DFT results

At the B2GP-PLYP-D3(BJ)//ωB97X-D3(BJ) level, gaseous WF5(OEt) (name: ethoxopentafluorotungsten) (remark: not checked against measurements) shows a vertical ionization energy of 12.37 eV, a vertical electron affinity of 1.74 eV, an adiabatic electron affinity of 2.30 eV and an anion vertical detachment energy of 2.82 eV.
At the PBE0-D3(BJ)//ωB97X-D3(BJ) level, gaseous InCpCl2 (name: dichloro(cyclopentadienyl)indium) (remark: not checked against measurements) shows a vertical ionization energy of 9.04 eV, an adiabatic ionization energy (the cation is rearranged) of 8.35 eV, a vertical electron affinity of 0.56 eV, an adiabatic electron affinity (the anion is rearranged) of 1.98 eV and an anion vertical detachment energy (the anion is rearranged) of 3.24 eV.
At the B2GP-PLYP-D3(BJ)//ωB97X-D3(BJ) level, gaseous MgH(NH2) (name: amidohydridomagnesium) (remark: not checked against measurements) shows a vertical ionization energy of 8.81 eV and an adiabatic ionization energy of 8.53 eV.
At the B2GP-PLYP-D3(BJ)//ωB97X-D3(BJ) level, gaseous Ca(O2CH)2 (name: bis(formato)calcium) (remark: not checked against measurements) shows a vertical ionization energy of 10.86 eV, an adiabatic ionization energy (the cation is rearranged) of 9.95 eV, an adiabatic electron affinity of 0.32 eV and an anion vertical detachment energy of 0.71 eV.
According to ωB97M-V//ωB97X-D3(BJ), gaseous Fe(CO)3(CNMe) (name: tricarbonyl(methyl isocyanide)iron) (remark: not checked against measurements; a ground state's spin is unsure) has a vertical ionization energy of 6.83 eV, an adiabatic ionization energy of 6.15 eV and an adiabatic electron affinity of 1.32 eV.
At the CCSD(T)//ωB97X-D3(BJ) level, gaseous PCl2(NHMe) (name: dichloro(methylamino)phosphine) (remark: not checked against measurements) shows a vertical ionization energy of 9.92 eV, an adiabatic ionization energy of 8.87 eV, an adiabatic electron affinity (the anion is in loosely held pieces) of 1.02 eV and an anion vertical detachment energy (the anion is in loosely held pieces) of 3.59 eV.
At the r2SCAN-D4//ωB97X-D3(BJ) level, gaseous AlH(SiMe3) (name: hydrido(trimethylsilyl)aluminium) (remark: not checked against measurements) shows a vertical ionization energy of 6.89 eV, an adiabatic ionization energy of 6.17 eV, a vertical electron affinity of 0.79 eV, an adiabatic electron affinity of 1.08 eV and an anion vertical detachment energy of 1.44 eV.
At the r2SCAN-D4//ωB97X-D3(BJ) level, gaseous Y(SH) (name: (sulfanyl)yttrium) (remark: not checked against measurements) shows a vertical ionization energy of 5.92 eV, an adiabatic ionization energy of 5.90 eV, a vertical electron affinity of 0.90 eV, an adiabatic electron affinity of 0.98 eV and an anion vertical detachment energy of 1.02 eV.
At the PBE0-D3(BJ)//ωB97X-D3(BJ) level, gaseous SnF(NH2) (name: amidofluorotin) (remark: not checked against measurements) shows a vertical ionization energy of 9.76 eV, an adiabatic ionization energy of 8.99 eV, a vertical electron affinity of 0.29 eV, an adiabatic electron affinity of 0.59 eV and an anion vertical detachment energy of 1.12 eV.
According to CCSD(T)//ωB97X-D3(BJ), gaseous InH2(OEt) (name: ethoxodihydridoindium) (remark: not checked against measurements) has a vertical ionization energy of 9.59 eV, an adiabatic ionization energy of 8.80 eV, a vertical electron affinity of 0.13 eV, an adiabatic electron affinity of 0.71 eV and an anion vertical detachment energy of 1.52 eV.
According to ωB97M-V//ωB97X-D3(BJ), gaseous Ir(C5Me5)(C2H4) (name: (ethylene)(pentamethylcyclopentadienyl)iridium) (remark: not checked against measurements) has a vertical ionization energy of 6.59 eV, an adiabatic ionization energy of 6.15 eV, a vertical electron affinity of 0.29 eV, an adiabatic electron affinity of 0.65 eV and an anion vertical detachment energy of 0.81 eV.
According to PBE0-D3(BJ)//ωB97X-D3(BJ), gaseous BClBr (name: bromochloroboron) (remark: not checked against measurements) has a vertical ionization energy of 8.69 eV, a vertical electron affinity of 0.65 eV, an adiabatic electron affinity of 1.32 eV and an anion vertical detachment energy of 2.20 eV.
At the ωB97M-V//ωB97X-D3(BJ) level, gaseous CrO2H(OiPr) (name: hydrido(isopropoxo)dioxochromium) (remark: not checked against measurements; the double hybrid and the other functionals disagree) shows a vertical ionization energy of 11.16 eV, an adiabatic ionization energy (the cation is rearranged) of 7.28 eV, a vertical electron affinity of 2.16 eV, an adiabatic electron affinity of 2.80 eV and an anion vertical detachment energy of 3.41 eV.
According to r2SCAN-D4//ωB97X-D3(BJ), gaseous GaMe (name: methylgallium) (remark: this method's mean absolute error is over its lab check's limit) has a vertical ionization energy of 7.84 eV.
At the ωB97M-V//ωB97X-D3(BJ) level, gaseous GeN (name: germanium mononitride) (remark: not checked against measurements) shows a vertical ionization energy of 9.54 eV and an adiabatic ionization energy of 9.19 eV.
According to PBE0-D3(BJ)//ωB97X-D3(BJ), gaseous Se(vinyl)Cl (name: chloro(vinyl)selenium) (remark: not checked against measurements) has a vertical ionization energy of 8.53 eV, an adiabatic ionization energy of 8.44 eV, a vertical electron affinity of 0.36 eV, an adiabatic electron affinity of 1.68 eV and an anion vertical detachment energy of 3.04 eV.
At the PBE0-D3(BJ)//ωB97X-D3(BJ) level, gaseous CuO2 (name: copper dioxide) (remark: not checked against measurements; the double hybrid and the other functionals disagree; a ground state's spin is unsure) shows a vertical ionization energy of 10.77 eV, a vertical electron affinity of 3.23 eV and an adiabatic electron affinity of 3.22 eV.
At the PBE0-D3(BJ)//ωB97X-D3(BJ) level, gaseous CaS (name: calcium monosulfide) (remark: not checked against measurements) shows a vertical ionization energy of 6.88 eV, an adiabatic ionization energy of 6.69 eV, a vertical electron affinity of 1.29 eV, an adiabatic electron affinity of 1.38 eV and an anion vertical detachment energy of 1.42 eV.
According to ωB97M-V//ωB97X-D3(BJ), gaseous V(SH) (name: (sulfanyl)vanadium) (remark: not checked against measurements) has a vertical ionization energy of 7.04 eV, an adiabatic ionization energy of 7.00 eV and an adiabatic electron affinity of 1.02 eV.
According to ωB97M-V//ωB97X-D3(BJ), gaseous SiBr3 (name: tribromosilyl radical) (remark: not checked against measurements) has a vertical ionization energy of 8.63 eV, a vertical electron affinity of 2.23 eV, an adiabatic electron affinity of 3.21 eV and an anion vertical detachment energy of 3.89 eV.
At the B2GP-PLYP-D3(BJ)//ωB97X-D3(BJ) level, gaseous MnMe(CO)2 (name: dicarbonyl(methyl)manganese) (remark: not checked against measurements; spin-contaminated) shows a vertical ionization energy of 6.69 eV, an adiabatic ionization energy of 6.14 eV, a vertical electron affinity of 0.58 eV, an adiabatic electron affinity of 1.16 eV and an anion vertical detachment energy of 1.64 eV.
At the ωB97M-V//ωB97X-D3(BJ) level, gaseous SiH3(iBu) (name: isobutylsilane) (remark: not checked against measurements) shows a vertical ionization energy of 10.55 eV and an adiabatic ionization energy of 9.51 eV.
At the B2GP-PLYP-D3(BJ)//ωB97X-D3(BJ) level, gaseous RhBr(CO)3 (name: bromotricarbonylrhodium) (remark: not checked against measurements) shows a vertical ionization energy of 9.35 eV, an adiabatic ionization energy of 9.25 eV, a vertical electron affinity of 1.08 eV, an adiabatic electron affinity of 1.78 eV and an anion vertical detachment energy of 2.67 eV.
At the CCSD(T)//ωB97X-D3(BJ) level, gaseous Ti(SH)2 (name: bis(sulfanyl)titanium) (remark: not checked against measurements) shows a vertical ionization energy of 7.72 eV and an adiabatic ionization energy of 7.48 eV.